DFT results

1. gas-phase dissociative ionization e⁻ + 2-C5F8 → CF3CFCCCF3 + F⁺ + 2 e⁻, parent molecule: octafluoro-2-pentyne: r2SCAN-D4//ωB97X-D3(BJ) reaction threshold energy from thermochemistry at 0 K 21.68 eV